When Li4Sr3SnGeN6 (Cm) is calculated with AM05 (remark: doubtful: it includes the strain energy of another functional's geometry), the enthalpy of mixing ΔH_mix from the C2/m end members Li4Sr3Ge2N6 and Li4Sr3Sn2N6 is 5.079 meV atom⁻¹.